- iron palladium boride Fe2PdB2 in P4/mbm, no. 127: WC density of states within about 0.4 eV of the Fermi level 0.716 states/eV per atom, spin polarisation near the Fermi level -29.50 %, largest spin moment on one atom 1.998 μB
- Sc4As3S in Cmmm, no. 65, As_i^0, supercell of 32 atoms: optB88-vdW density of states within about 0.4 eV of the Fermi level 0.261 states/eV per atom
- calcium ruthenium cobalt germanide Ca2Ru3CoGe4 in P-4m2, no. 115, Co_Ru^0 (site 2 of 3), supercell of 30 atoms: HSE06 density of states within about 0.4 eV of the Fermi level 0.381 states/eV per atom
- V4AgTe8 in I-4m2, Se substituting for Te (4-fold site), 1 in 16: PBEsol density of states within about 0.4 eV of the Fermi level 0.570 states/eV per atom, spin polarisation near the Fermi level 24.15 %, net spin moment of the cell 12.66 μB, largest spin moment on one atom 1.619 μB
- scandium iridium oxide ScIrO4 in P21/c, no. 14: HSE06 density of states within about 0.4 eV of the Fermi level 0.303 states/eV per atom
- copper platinum fluoride CuPtF6 in P-31c, no. 163, V_Cu^0, supercell of 48 atoms: r2SCAN (remark: doubtful: the cells may differ in a second way, such as a distortion that only some of them made, so their differences needn't come from the stated change) density of states within about 0.4 eV of the Fermi level 0.354 states/eV per atom
- 6R-TaSe2: mTASK density of states within about 0.4 eV of the Fermi level 0.494 states/eV per atom
- SbTe5 in P2/m, neutral Te vacancy (next to 6 Te), 48-atom cell: HISS density of states within about 0.4 eV of the Fermi level 0.364 states/eV per atom
- Ta2MnCo in P4/mmm: PBEsol density of states within about 0.4 eV of the Fermi level 0.780 states/eV per atom, spin polarisation near the Fermi level 4.89 %, largest spin moment on one atom 1.246 μB
- delafossite PdCoO2 in R-3m, no. 166, Fe_Pd, 1/7 substitution: r²SCAN+rVV10 (remark: doubtful: the run may have ended in a false, metastable or unconverged electronic or spin state) density of states within about 0.4 eV of the Fermi level 0.198 states/eV per atom, spin polarisation near the Fermi level -12.73 %, net spin moment of the cell 3.581 μB, largest spin moment on one atom 3.386 μB
- L12 Ni3Sn in Pm-3m, no. 221, Cr_Sn, 1/8 substitution: HSE06 (remark: doubtful: the cells may be in different spin or electronic states, so their differences needn't come from the stated change) density of states within about 0.4 eV of the Fermi level 0.332 states/eV per atom, spin polarisation near the Fermi level 10.20 %, net spin moment of the cell 10.97 μB
- lanthanum iron germanide LaFe3Ge2 in P63/mmc, no. 194, La_Fe^0 (7-fold site), supercell of 36 atoms: r2SCAN density of states within about 0.4 eV of the Fermi level 0.618 states/eV per atom, spin polarisation near the Fermi level -20.98 %, largest spin moment on one atom 2.833 μB
- In3Te4 in R-3m, I substituting for Te (3-fold site), 1 in 16: HSE06+D3(BJ) density of states within about 0.4 eV of the Fermi level 0.197 states/eV per atom
- indium bismuth telluride In3BiTe4 in Pmmn, no. 59, Zn_In (site 2 of 2), 1/12 substitution: PBEsol density of states within about 0.4 eV of the Fermi level 0.435 states/eV per atom
- Co3PdNi intermetallic in Cmcm, no. 63: BEEF-vdW density of states within about 0.4 eV of the Fermi level 0.974 states/eV per atom, spin polarisation near the Fermi level -65.50 %, largest spin moment on one atom 1.768 μB
- V2MoSi in P42/mmc: SOGGA (remark: doubtful: the average over energy may be far from the value at the Fermi level itself, and can even change the other way) density of states within about 0.4 eV of the Fermi level 0.808 states/eV per atom
- titanium nickel tin sulfide TiNiSnS3, isolated sheet: optB86b-vdW density of states within about 0.4 eV of the Fermi level 0.369 states/eV per atom
- MoVS3Se in Pmm2, no. 25, P_S (site 2 of 3), 1/12 substitution: rVV10 density of states within about 0.4 eV of the Fermi level 0.489 states/eV per atom
- IrRh2Ni2Al5 in R3m: r2SCAN density of states within about 0.4 eV of the Fermi level 0.401 states/eV per atom
- RhCo3 intermetallic in R-3m, no. 166, Ni_Co (site 4 of 4), doped with 16.7% nickel: r2SCAN density of states within about 0.4 eV of the Fermi level 0.867 states/eV per atom, spin polarisation near the Fermi level -57.84 %, net spin moment of the cell 11.63 μB, largest spin moment on one atom 2.057 μB
- yttrium platinum aluminum germanide Y3PtAl3Ge2 in P-62m, no. 189: optB88-vdW density of states within about 0.4 eV of the Fermi level 0.405 states/eV per atom
- AuCu3Zn4 intermetallic in P4/mmm, no. 123, Sn_Zn, 1/16 substitution: EV93 density of states within about 0.4 eV of the Fermi level 0.244 states/eV per atom
- InB4Sb5 in Cm, no. 8, V_B^0 (site 1 of 2), supercell of 30 atoms: HSE06 density of states within about 0.4 eV of the Fermi level 0.131 states/eV per atom
- Zr3Ga5 intermetallic in Cmcm, no. 63: HSE06 density of states within about 0.4 eV of the Fermi level 0.311 states/eV per atom